Calculated properties

DFT (r2SCAN) gives Tm3Co2Ge4 in C2/m, monoclinic (remark: 4f moments left out) a volume dependence of the magnetic moment, ∂ln m/∂ln V of 2.23 and a bulk modulus under hydrostatic loading of 104 GPa.
DFT (r2SCAN) gives CoRh4 in R-3m, rhombohedral a volume dependence of the magnetic moment, ∂ln m/∂ln V of 1.44 and a bulk modulus under hydrostatic loading of 257 GPa.
DFT (r2SCAN) gives VCrCo6 in P-6m2 a volume dependence of the magnetic moment, ∂ln m/∂ln V of 2.16 and a bulk modulus under hydrostatic loading of 179 GPa.
DFT (r2SCAN) gives Y2MnPd9 in P4/mmm a volume dependence of the magnetic moment, ∂ln m/∂ln V of 0.09 and a bulk modulus under hydrostatic loading of 143 GPa.
DFT (r2SCAN) gives TaMn2Pd9 in P4/mmm, tetragonal a volume dependence of the magnetic moment, ∂ln m/∂ln V of 0.26 and a bulk modulus under hydrostatic loading of 175 GPa.
r2SCAN+U gives CoPtAsO6 in P-31c a volume dependence of the magnetic moment, ∂ln m/∂ln V of 0.00 and a bulk modulus under hydrostatic loading of 149 GPa.
r2SCAN+rVV10 predicts that SrAgVTe3 in P21/m has a volume dependence of the magnetic moment, ∂ln m/∂ln V of 0.43 and a bulk modulus under hydrostatic loading of 39.6 GPa.
DFT (r2SCAN) gives Hf6FeSn2 in P-62m, hexagonal a volume dependence of the magnetic moment, ∂ln m/∂ln V of 3.57 and a bulk modulus under hydrostatic loading of 123 GPa.
DFT (r2SCAN) gives Mn2PtAuSb2 in R3m, rhombohedral a volume dependence of the magnetic moment, ∂ln m/∂ln V of 0.22 and a bulk modulus under hydrostatic loading of 102 GPa.
DFT (r2SCAN) gives La3FeC4 in C2/m a volume dependence of the magnetic moment, ∂ln m/∂ln V of 2.71 and a bulk modulus under hydrostatic loading of 85.7 GPa.
DFT (r2SCAN) predicts that Ti2In in I4/mmm, tetragonal has a volume dependence of the magnetic moment, ∂ln m/∂ln V of 2.43 and a bulk modulus under hydrostatic loading of 104 GPa.
DFT (r2SCAN) gives ThMn4Al8 in I4/mmm, tetragonal a volume dependence of the magnetic moment, ∂ln m/∂ln V of 1.40 and a bulk modulus under hydrostatic loading of 93.1 GPa.